HgSnS2 (Amm2), on the lattice of PbSnS2
functional: r²SCAN+rVV10
density of electronic states g(E) within roughly 0.2 eV on either side of the Fermi level: 0.347 states/eV per atom
Fermi velocity averaged over the Fermi surface: 4.472 10⁵ m/s

Ir4NiCu5 (P3m1)
functional: MACE-MPA-0 (machine-learned potential)
lowest zone-center optical phonon frequency (negative if imaginary): 28.44 1/cm

rhombohedral TaTe2 (No. 166)
functional: r²SCAN+D3(BJ)
heat of formation: -0.4 eV/atom

Cu9In4 (P-43m), at 10 GPa
functional: r2SCAN meta-GGA
lowest zone-center optical phonon frequency (negative if imaginary): 10.40 1/cm

tetragonal Rb2SnBr2I2 (No. 139)
functional: HSE06 hybrid DFT
K_0: 14 GPa

MgCdAgInS4 (Cm), +1.8% shear strain between [001] and [010]
functional: MS0
calculated E_gap: 0.9 eV

orthorhombic CIN (No. 59), pressurized to 1.5 GPa
functional: LAK
hole conductivity effective mass (directional harmonic mean): 0.934 m_e

monoclinic BaSrPb2S4 (No. 10), cell parameters taken from BaSrPb2Se4
functional: r2SCAN meta-GGA
mean nearest-neighbor separation: 3.141 Å
avg. NN distance at the S site (6 neighbors): 3.167 Å

tetragonal In3Ga2As3Sb2 (No. 119), uniaxial [100] strain of -2.4%
functional: PET-MAD-S 1.6 (machine-learned potential)
V/N: 28 Å3/atom

cubic Li2RhGa (No. 216), (001) plane strained biaxially by +2.4%
functional: DFT-LDA
remark: doubtful
E(ε) − E(0): 4.944 meV atom⁻¹

Ta7NbC4 (Pm)
functional: HSE06 hybrid DFT
density of electronic states g(E) within roughly 0.4 eV on either side of the Fermi level: 0.176 states/eV per atom

orthorhombic Ba3C (No. 67)
functional: HSE06 hybrid DFT
density of electronic states g(E) within roughly 0.2 eV on either side of the Fermi level: 1.186 states/eV per atom

tetragonal Hf2GeSiO8 (No. 115), biaxially strained by +1.5% in the (001) plane, cell otherwise fixed
functional: mBJ
electron band mass: 0.70 m_e

tetragonal WSbBi (No. 139), uniaxial [001] strain of -0.8%
functional: r²SCAN+rVV10
V/N: 26 Å3/atom

cubic Ti7GaN2 (No. 225)
functional: DFT (PBEsol)
V/N: 14 Å3/atom

tetragonal WRuCu (No. 107)
functional: vdW-DF-C09
calculated E_gap: 0.0 eV

TaV2MoO6 (R3)
functional: PET-OMat-S (machine-learned potential)
remark: doubtful: it relaxed to a cell whose proportions differ from the given one's by over 8%
K_0: 147 GPa

monoclinic C2H12Tl2N2 (No. 14)
functional: r²SCAN+D3(BJ)
hole conductivity effective mass (directional harmonic mean): 1.687 m_e

cubic FeCo7 (No. 225), (001) plane strained biaxially by +1%
functional: PBEsol+DMFT
largest screened d-shell local moment in the paramagnetic phase: 1.758 μB
largest unscreened (instantaneous) d-shell local moment: 2.343 μB

orthorhombic Cd5SnSe4Te2 (No. 25)
functional: PET-MAD-S 1.6 (machine-learned potential)
remark: without LO-TO splitting
top zone-centre optical mode: 146 1/cm

MoTa2Se4 (C2/m)
functional: PET-OMat-S (machine-learned potential)
polycrystalline shear modulus in the Voigt-Reuss-Hill approximation: 58.63 GPa
aggregate Young's modulus Y (VRH): 146.6 GPa
ν_H: 0.250
longitudinal sound speed in the polycrystalline material: 4.324 km s⁻¹
transverse elastic wave velocity in the polycrystal: 2.497 km s⁻¹
θ_D from the mean sound velocity: 306.5 K

triclinic C10H16N2O2 (No. 2)
functional: evGW@r²SCAN
calculated E_gap: 6.1 eV

BaLa2SnO6 (R-3)
functional: MACE-MPA-0 (machine-learned potential)
elastic constant C44: 31.52 GPa
ν_H: 0.298
longitudinal sound speed in the polycrystalline material: 4.999 km s⁻¹
transverse elastic wave velocity in the polycrystal: 2.680 km s⁻¹
θ_D from the mean sound velocity: 342.7 K

orthorhombic CrIr3Rh2 (No. 38)
functional: MACE-MPA-0 (machine-learned potential)
V/N: 14 Å3/atom

CoPd2 (Cmcm), spins 90° spiral
functional: WC
calculated E_gap: 0.0 eV

rhombohedral YRu2NiGa4 (No. 166)
functional: DFT-LDA
remark: doubtful: it includes the strain energy of another functional's geometry
heat of formation: -0.4 eV/atom

CsCl-type PdAl, (001) plane strained biaxially by -0.8%
functional: PET-OMAD-S (machine-learned potential)
V/N: 14 Å3/atom

hexagonal Y3CoAl3Si2 (No. 189), shear strain of +3% between the [0001] and [1-100] directions
functional: r2SCAN meta-GGA
density of electronic states g(E) within roughly 0.2 eV on either side of the Fermi level: 0.266 states/eV per atom
E(ε) − E(0): 5.580 meV atom⁻¹
stress in shear: 3.175 GPa

C6H22N2O6P2 (P21/c)
functional: r²SCAN+D3(BJ)
remark: doubtful
hole conductivity effective mass (directional harmonic mean): 5.824 m_e

tetragonal TaNb9 (No. 123), (001) plane strained biaxially by +1%
functional: r2SCAN meta-GGA
V/N: 18 Å3/atom

rhombohedral LiLaTi2O6 (No. 146)
functional: SevenNet-l3i5 (machine-learned potential)
V/N: 12 Å3/atom

cinnabar CdTe (P3121)
functional: HSE06 hybrid DFT
calculated E_gap: 1.0 eV
measured: CdTe (zincblende, F-43m): band gap = 1.43 eV (298 K)